DFT results

When a Zn atom (bonded to 4 O at 1.93 to 2.00 Å) in InGaZnO₄ (amorphous, low density, 5.24 g/cm³) (pristine, quenched model 2) is calculated with HSE06 on r²SCAN geometries (remark: such values missed their lab check; a learned potential made the glass), the QCC C_Q for Zn-67 is 26.0 MHz.